First-principles data

otherwise clean GaSb(110) surface, reaction AsH2C(CH3)3(g) + CH3* → AsHC(CH3)3* + CH4(g) (exchange with a surface group; the molecule's H atom bonds to the surface group's C atom, and the rest of the molecule stays on the surface) at a surface Ga atom, adjacent Sb-H group, surface supercell of 1.58 nm² | r2SCAN+rVV10 | zero-point energy correction to the activation energy from the adsorbed state -0.08 eV | zero-point energy correction to the transition-state energy relative to the separated reactants -0.07 eV | ZPE(adsorbed state before reaction) − ZPE(separated reactants) 0.01 eV | zero-point vibrational energy (ZPVE) correction to the reaction energy between separated reactants and separated products 0.03 eV
a-InGaZnO4 terminated by OH at an areal density of 6.9 nm⁻², band of the C-C stretch of CH3 bonded to C (mixed with the rock of CH3 bonded to C; the 2nd highest in wavenumber of 4 such; one mode per cell) at the reacting site before the step O-SiH2(NHtBu)* + H2O → O-SiH2(OH)* + tBuNH2 (earlier: SiH2(NHtBu)2 binds at O-H and loses NHtBu as tBuNH2), lateral cell size 1.2 nm² | PBEsol (remark: such values missed their lab check in r2SCAN+rVV10; one small patch, and a learned potential made the glass) | vibrational frequency in the harmonic approximation 888 cm⁻¹
CaF2 [Fm-3m], La on Ca's site, net spin 0 μB at charge +1 and 1 μB at charge 0 | HSE06 (remark: from an extrapolated curve; such barriers missed their lab check, and real ones can be far lower) | classical barrier to electron trapping by the defect in charge state +1, from configuration-coordinate curves 0.07 eV | electron capture barrier from Marcus theory (initial charge state +1) 0.08 eV
wurtzite GaN [P63mc], Cd–Ga defect pair (Cd_{Ga}–Ga_{i}), charge +1, spin 1/2, about Cs symmetry, nucleus: N with 4 Ga at 1.93 to 1.99 Å, 1.93 Å from the atom with the most spin | HSE06 (remark: this charge is never the stable one) | isotropic hyperfine parameter A_iso of ¹⁴N 29.4 MHz | ¹⁴N dipolar HFCC A_dip (A∥ = A_iso + 2A_dip) 4.24 MHz | C_Q(¹⁴N) -1.46 MHz | asymmetry parameter of the electric-field-gradient (EFG) tensor 0.38 | Voronoi spin population of the atom 0.080 electrons | l = 0 projected spin population in the atom's PAW sphere 0.010 electrons
diamond-cubic Ge, C at an interstitial site (C_{i}), at the measured lattice, charge +1, spin 1/2, about C2v symmetry, nucleus: Ge with 4 Ge at 2.39 to 2.45 Å, 3.53 Å from the atom with the most spin, mean of 2 alike | DD-PBE0 on HSE06 geometries | Voronoi spin population of the atom 0.039 electrons
TiSi2O6 with an amorphous structure, one He atom, most stable site in a single supercell, center 3.04 Å from the nearest unperturbed host atom, shortest guest–host distance d(He–O) = 3.03 Å | PBE0-D3(BJ) on r2SCAN+rVV10 geometries (remark: not checked against measurements; a learned potential made the glass) | solution energy (relative to the free gas, negative if bound) -0.05 eV
Al3Ti [I4/mmm], disorder due to antisite defects, D0₂₂, long-range order parameter S = 0.75 (S = 1 fully ordered, S = 0 random), ferromagnetic starting moments | PBEsol (remark: relaxed without spin) | approximate relative contribution of titanium to the PDOS at E_F 87 % | approximate relative contribution of aluminum to the PDOS at E_F 13 %
wurtzite AlN [P63mc], Os on Al's site, charge -2, spin 3/2, about C3v symmetry, nucleus: Al with 4 N at 1.83 to 1.92 Å, 3.09 Å from the atom with the most spin, mean of 6 alike | HSE06 | aluminum-27 nuclear quadrupole coupling eQV_zz/h -6.73 MHz | asymmetry parameter of the electric-field-gradient (EFG) tensor 0.31 | Voronoi spin population of the atom 0.033 electrons | l = 0 projected spin population in the atom's PAW sphere -0.001 electrons | spin-up minus spin-down p occupation in the atom's PAW sphere 0.002 electrons | N_d↑ − N_d↓ in the atom's PAW sphere 0.005 electrons